Computed values

AgAlO8Se2 (C2/m), under 6 GPa by HSE → longest distance from Ag to its first shell of neighbours 2.484 Å, change in volume -13.58 %
Li2MoTe4 (I-42m) by r2SCAN+rVV10 → lattice constant a 6.455 Å, lattice constant c 10.94 Å, density 4.519 g/cm³, mean distance to the nearest neighbour 2.601 Å, shortest distance from Mo to its first shell of neighbours 2.539 Å, longest distance from Mo to its first shell of neighbours 2.539 Å
GeIr3La4 (Pmm2), under 1.5 GPa by r²SCAN → density of states within about 0.2 eV of the Fermi level 0.539 states/eV per atom
Cd2HgLa4Si4Zn (C2) by GGA-PBEsol → density of states within about 0.4 eV of the Fermi level 0.623 states/eV per atom
KTaF6 (P42/mcm) by DD-r2SCANH → theoretical band gap 12.68 eV
AlAs2In4Sb3 (Imm2) by PET-MAD-S 1.6 (machine-learned potential) → bulk modulus 49 GPa
H8Sn (I-4m2), under 1 GPa by DFT-LDA → volume 9.2 Å³/atom
BrCa2N2 (C2/c) by BLYP (remark: doubtful: it includes the strain energy of another functional's geometry) → formation energy -1.40 eV/atom
C4H5BrN2O (P-1) by r2SCAN+D3(BJ) → theoretical smallest direct gap 4.157 eV
Fe2GaU2 (P4/mbm) by HSE → density of states within about 0.2 eV of the Fermi level 0.830 states/eV per atom
B7NP6 (I-4m2), +3% biaxial strain in (001), no Poisson relaxation by r²SCAN → mean electron effective mass 0.35 m_e
Ag6CsRbTe4 (C2/m) by HSE → theoretical band gap 2.73 eV
AlGaS2Te (P43) by PET-MAD-S 1.6 (machine-learned potential) → volume 25.8 Å³/atom
AcFeIO6 (P312) by GGA-PBEsol (remark: doubtful) → hole mass (harmonic mean over directions) 2.703 m_e
Hg5ZnS4TeSe (Pm) by r²SCAN → shortest distance from Se to its first shell of neighbours 2.441 Å, longest distance from Se to its first shell of neighbours 2.690 Å
AgAlCu2 (Pm), [010] axis strained uniaxially by +2.4% by rSCAN → theoretical band gap 0.00 eV
GeN8Si4Sn (Pm), under uniaxial strain of +1% in the [100] direction, other dimensions fixed by mBJ → theoretical smallest direct gap 3.916 eV
BaC2 (C2/c) by HSE → theoretical smallest direct gap 3.387 eV
WPt6Sn (P4/mmm) by GGA-PBEsol → formation energy -0.27 eV/atom
CoCu3Sc4 (P4/mmm), (001)-plane biaxial strain: -2.4% by GGA-PBEsol → density of states within about 0.2 eV of the Fermi level 0.726 states/eV per atom, spin polarisation near the Fermi level -0.35 %, magnetocrystalline anisotropy (positive for an easy axis) 0.001 meV/atom, magnetocrystalline anisotropy per volume (positive for an easy axis) 0.008 MJ/m³, orbital moment of the most magnetic element 0.025 μB, mean in-plane stress, positive in tension -3.048 GPa
NbNi7 (Fm-3m) by GGA-PBEsol → density of states within about 0.2 eV of the Fermi level 1.274 states/eV per atom, spin polarisation near the Fermi level -22.62 %, largest spin moment on one atom 0.336 μB
CuPdTlZr (F-43m) by r²SCAN → formation energy -0.31 eV/atom
Cr3Cu (P63/mmc) by r²SCAN (remark: doubtful: it includes the strain energy of another functional's geometry) → formation energy 0.53 eV/atom
FGeO3PbTl (P-6m2) by mBJ → hole mass (harmonic mean over directions) 1.496 m_e